DFT results

## Ir8In (I4/mmm, #139), (110) slab, 11.6 Å thick film
r²SCAN+SOC results
density of states within about 0.2 eV of the Fermi level: 1.129 states/eV per atom

## Sc2ZrAl5 (I4/mmm, #139)
optB88-vdW results
density of states within about 0.2 eV of the Fermi level: 0.537 states/eV per atom

## Sc4CNO2 (I4/mmm, #139), (100) slab, 11.2 Å thick film
DFT-LDA results
density of states within about 0.2 eV of the Fermi level: 0.166 states/eV per atom

## TaRuRhGa (I-4m2, #119), (100) slab, 10.3 Å thick film
GGA-PBEsol results
density of states within about 0.2 eV of the Fermi level: 0.682 states/eV per atom

## Mg4Bi2N (I4/mmm, #139)
DFT-LDA results
density of states within about 0.2 eV of the Fermi level: 0.350 states/eV per atom

## PdNiIn3 (P-3m1, #164), (11-20) slab, 6.7 Å thick film
r²SCAN results
remark: doubtful
density of states within about 0.2 eV of the Fermi level: 0.446 states/eV per atom

## MgHfPtPd (F-43m, #216), (110) slab, 6.8 Å thick film
HSE results
density of states within about 0.2 eV of the Fermi level: 0.496 states/eV per atom

## MgZrRh (P4/nmm, #129)
GGA-PBEsol results
density of states within about 0.2 eV of the Fermi level: 0.546 states/eV per atom
shear modulus (Hill average): 55.19 GPa
Young's modulus (Hill average): 137.3 GPa
elastic constant C11: 179.3 GPa
elastic constant C12: 80.24 GPa
elastic constant C13: 58.13 GPa

## ZrTiPdIn (P4mm, #99), (110) slab, 12.8 Å thick film
r²SCAN+SOC results
density of states within about 0.2 eV of the Fermi level: 0.915 states/eV per atom

## Co2NiCu2 (R-3m), (10-11) surface, 4.3 Å film
vdW-DF2 results
density of states within about 0.2 eV of the Fermi level: 1.094 states/eV per atom
spin polarisation near the Fermi level: -71.30 %
largest spin moment on one atom: 1.863 μB

## MgHfSb (P4/nmm, #129), (001) slab, 14.7 Å thick film
PBEsol+SOC results
density of states within about 0.2 eV of the Fermi level: 0.330 states/eV per atom

## TiIn (Pmma, #51), (100) slab, 9.7 Å thick film
mTASK results
density of states within about 0.2 eV of the Fermi level: 0.890 states/eV per atom

## Ag2Zn8Ga (C2/m), (001) surface, 6.3 Å film
HSE results
remark: doubtful
density of states within about 0.2 eV of the Fermi level: 0.208 states/eV per atom

## Fe2Co (I4/mmm, #139), (110) slab, 4.0 Å thick film
LDA+SOC results
density of states within about 0.2 eV of the Fermi level: 1.068 states/eV per atom
largest spin moment on one atom: 2.654 μB
largest orbital moment on one atom, in size: 0.090 μB

## NiAs-type niobium monosulfide (P63/mmc, #194), (11-20) slab, 6.5 Å thick film
r²SCAN results
density of states within about 0.2 eV of the Fermi level: 0.664 states/eV per atom

## PtPdTeSe3 (Pc, #7), (010) slab, 18.0 Å thick film
r²SCAN results
density of states within about 0.2 eV of the Fermi level: 0.372 states/eV per atom